Computed values

[PBEsol] monoclinic C8HfMo4Ti3 (No. 10): electronic DOS in a window of about ±0.4 eV centered on the Fermi energy = 0.337 states/eV per atom
[PBEsol] ZrGe (Cmcm): electronic DOS in a window of about ±0.4 eV centered on the Fermi energy = 0.373 states/eV per atom
[HSE06] monoclinic CSi5Sn2 (No. 6), Sn(Si)^× defect (site 4 of 5), supercell size: 32 atoms: electronic DOS in a window of about ±0.4 eV centered on the Fermi energy = 0.176 states/eV per atom
[r2SCAN] CaAuGa6 (P4/mmm), Cd substituting for Au, 1 in 4: electronic DOS in a window of about ±0.4 eV centered on the Fermi energy = 0.270 states/eV per atom
[PBEsol] monoclinic Al4W (No. 8), Zn(Al) defect (site 4 of 7), on 1 of 24 sublattice sites: electronic DOS in a window of about ±0.4 eV centered on the Fermi energy = 0.366 states/eV per atom
[vdW-DF3-opt1] rhombohedral GeSc2Te (No. 160), Se(Te) defect, on 1 of 7 sublattice sites: electronic DOS in a window of about ±0.4 eV centered on the Fermi energy = 0.370 states/eV per atom
[HSE06] Pd5Se8 (I-4m2), neutral Se interstitial, 26-atom cell: electronic DOS in a window of about ±0.4 eV centered on the Fermi energy = 0.298 states/eV per atom
[HSE06] C14 Cr2Ti (No. 194), Si(Cr) defect (6-fold site), on 1 of 24 sublattice sites: electronic DOS in a window of about ±0.4 eV centered on the Fermi energy = 0.479 states/eV per atom
[HSE06] Ti6TaSiC4 (P-6m2): electronic DOS in a window of about ±0.4 eV centered on the Fermi energy = 0.363 states/eV per atom
[HSE12] orthorhombic AsPd8Zn2 (No. 71), V(Zn)^× defect, supercell size: 33 atoms: electronic DOS in a window of about ±0.4 eV centered on the Fermi energy = 0.256 states/eV per atom
[HSE06] PtAu (P4/nmm), neutral Pt vacancy, 36-atom cell: electronic DOS in a window of about ±0.4 eV centered on the Fermi energy = 0.556 states/eV per atom
[r2SCAN+SOC] tetragonal Al4Ba2Ga3Ge (No. 115): electronic DOS in a window of about ±0.4 eV centered on the Fermi energy = 0.239 states/eV per atom
[rev-vdW-DF2] Cu3Au-type Ir3V, Nb(V) defect, on 1 of 8 sublattice sites: electronic DOS in a window of about ±0.4 eV centered on the Fermi energy = 0.644 states/eV per atom
[HSE06] tetragonal B2Nb3 (No. 127): electronic DOS in a window of about ±0.4 eV centered on the Fermi energy = 0.240 states/eV per atom
[r2SCAN+SOC] ZrTiN2 (I41/amd), neutral Ti-on-Zr antisite, 32-atom cell: electronic DOS in a window of about ±0.4 eV centered on the Fermi energy = 0.430 states/eV per atom
[optB88-vdW] tetragonal Ta3W (No. 123), Hf(W) defect, on 1 of 8 sublattice sites: electronic DOS in a window of about ±0.4 eV centered on the Fermi energy = 1.127 states/eV per atom
[SG4] orthorhombic Mo4TaW3 (No. 47), Re(Mo) defect (next to 8 W), on 1 of 16 sublattice sites: electronic DOS in a window of about ±0.4 eV centered on the Fermi energy = 0.479 states/eV per atom
[r2SCAN] orthorhombic Bi2CoSc4Zr2 (No. 38): electronic DOS in a window of about ±0.4 eV centered on the Fermi energy = 0.890 states/eV per atom
[HSE06] cubic AgCu4Ti (No. 216), Zn(Cu) defect, on 1 of 16 sublattice sites: electronic DOS in a window of about ±0.4 eV centered on the Fermi energy = 0.407 states/eV per atom
[MGGAC] orthorhombic MoSi4TiW2 (No. 25): electronic DOS in a window of about ±0.4 eV centered on the Fermi energy = 0.443 states/eV per atom
[HSE06] orthorhombic Bi3IrO7 (No. 63), P(Bi) defect (4-fold site), on 1 of 12 sublattice sites (remark: doubtful: the cell's symmetry or starting geometry may have kept it from a lower structure): electronic DOS in a window of about ±0.4 eV centered on the Fermi energy = 0.237 states/eV per atom
[HSE06] tetragonal AlMo6Pt (No. 115), Mo(Pt)^× defect, supercell size: 32 atoms: electronic DOS in a window of about ±0.4 eV centered on the Fermi energy = 0.547 states/eV per atom
[r2SCAN+SOC] rhombohedral TiW6 (No. 166), W(Ti)^× defect, supercell size: 28 atoms: electronic DOS in a window of about ±0.4 eV centered on the Fermi energy = 0.390 states/eV per atom
[r2SCAN+SOC] monoclinic B7W6Zr (No. 15), two widely spaced dopants: electronic DOS in a window of about ±0.4 eV centered on the Fermi energy = 0.340 states/eV per atom